Ag3 Mo5 Ni2 (space group Cm), under 10 GPa pressure
functional: DFT-r2SCAN
cell volume per atom: 14 Å³/atom

Ba1 C2 Ni1 O6 (space group R-3m)
functional: DFT-PBEsol
remark: not the ground state
cell volume per atom: 12 Å³/atom

Ni1 Pd1 (space group Cmcm), ↑↓↑↓ spin stacking of (001) planes
functional: DFT-PBEsol
cell volume per atom: 13 Å³/atom

Sr2Al2O5 (space group Immm)
functional: DFT-PBEsol
cell volume per atom: 20 Å³/atom